Formula	Case	Theory	Remark	Most stable charge state [e]
an extra Ta atom in amorphous InGaZnO4	Fermi level at mid-gap	HSE06 on r2SCAN geometries	not checked against measurements; a learned potential made the glass; the cell was lower at charge +4, which isn't counted	5